First-principles data

Calculations on substitutional C on the Zn site in cubic Te1 Zn1 (F4̄3m, no. 216) (1 out of 16) with HSE06 yield a calculated widest gap near the Fermi level of 1.862 eV and a calculated gap between filled and empty levels of 1.862 eV. When undoped Te1 Zn1 (sphalerite, F-43m) is measured, the band gap is 2.2 eV.

Calculations on a neutral Sb vacancy (2-fold site) in monoclinic Cs1 Rb1 S4 Sb2 (C2, no. 5) (32 atoms/cell) with DD-r2SCANH yield a calculated widest gap near the Fermi level of 1.820 eV, a net spin moment of the cell of 1 μB and a largest spin moment on one atom of 0.110 μB.